Computed values

## Hf8Pd3Zn (P4/mmm)
DFT (r2SCAN) results
average Pd Bader charge: -1.50 e
average Zn Bader charge: -1.10 e

## orthorhombic AlRu2Sc (Imm2)
DFT (r2SCAN) results
average Sc Bader charge: 1.46 e
average Ru Bader charge: -1.48 e
average Al Bader charge: 1.51 e

## rhombohedral Ir5Y2B2 (R-3m)
DFT (r2SCAN) results
average Y Bader charge: 1.77 e
average Ir Bader charge: -0.75 e
average B Bader charge: 0.11 e

## monoclinic SnIn (P2_1/m)
DFT (r2SCAN) results
average In Bader charge: 0.07 e
average Sn Bader charge: -0.07 e